TaAu7 in #229 / r2SCAN / formation energy 0.24 eV atom⁻¹
BaSrTi2O6 in P4/mmm, +1.5% uniaxial strain along [001] / rigid-ion Morse (force field) / strain energy E_s 1.216 meV per atom / longitudinal stress in uniaxial tension (+) or compression (−) 2.083 GPa
ordered BiIn0.5Ga0.5O3 in #187, at p = 1.5 GPa / HSE06@PBE / calculated minimum vertical band gap 3.143 eV
NbMnSi in P-62m, +3% biaxial strain in the (0001) plane / SCAN / total magnetic moment per atom 0.77 Bohr magnetons per atom